Calculated properties

crystal  case  method  remark  result
low-density non-crystalline InGaZnO4 (mass density 5.53 g/cm³)  Zn atom (bonded to 5 O at 1.95 to 2.30 Å), pristine, quenched model 7  LAK on r2SCAN geometries  such values missed their lab check; a learned potential made the glass  quadrupole coupling C_Q of ⁶⁷Zn 25.3 MHz
amorphous In-Zn oxide (In:Zn = 1:3)  Zn atom (bonded to 4 O at 1.95 to 2.05 Å), defect-free, quenched sample 2  r2SCAN  such values missed their lab check; a learned potential made the glass  quadrupole coupling C_Q of ⁶⁷Zn 19.3 MHz; field-gradient asymmetry η 0.85
amorphous oxide with a metal composition of In:Ga:Zn = 1:1:4  Zn atom (bonded to 4 O; 3.36 Å from the defect) at an O vacancy (charge 0; the missing O was bonded to 1 Ga and 3 Zn; nearest metals Zn at 1.5 Å, Ga at 1.6 Å, Zn at 2.2 Å, Zn at 2.6 Å and Zn at 2.8 Å)  HSE06 on r2SCAN geometries  such values missed their lab check; a learned potential made the glass; includes a lasting rearrangement of the glass  quadrupole coupling C_Q of ⁶⁷Zn -18.9 MHz
amorphous In-Ga-Zn oxide (In:Ga:Zn = 5:1:6)  Zn atom (bonded to 4 O; 2.80 Å from the defect) at interstitial H (charge -1; as a hydroxyl; nearest metals Zn at 2.3 Å, Zn at 2.4 Å, Zn at 2.8 Å, Zn at 2.8 Å and In at 2.8 Å)  HSE06 on r2SCAN geometries  such values missed their lab check; a learned potential made the glass; it may ionize in a larger cell; metals trap two of the electrons, and in HSE06 such forms are almost never as stable as charge +1; includes a lasting rearrangement of the glass  quadrupole coupling C_Q of ⁶⁷Zn 22.7 MHz
amorphous oxide with a metal composition of In:Ga:Zn = 2:1:1  Zn atom (bonded to 4 O; 2.40 Å from the defect) at interstitial H (charge +1; as a hydroxyl; nearest metals Zn at 2.4 Å, Ga at 2.5 Å, In at 2.6 Å, In at 2.7 Å and In at 2.7 Å)  LAK on r2SCAN geometries  such values missed their lab check; a learned potential made the glass  quadrupole coupling C_Q of ⁶⁷Zn -20.1 MHz
amorphous oxide with a metal composition of In:Ga:Zn = 1:1:2  Zn atom (bonded to 4 O; 2.74 Å from the defect) at interstitial H (charge -1; as H on metal; nearest metals Zn at 1.7 Å, Zn at 1.9 Å, In at 2.2 Å, Zn at 2.7 Å and Ga at 3.5 Å)  LAK on r2SCAN geometries  such values missed their lab check; a learned potential made the glass; usually not the lowest form at this charge  quadrupole coupling C_Q of ⁶⁷Zn 25.1 MHz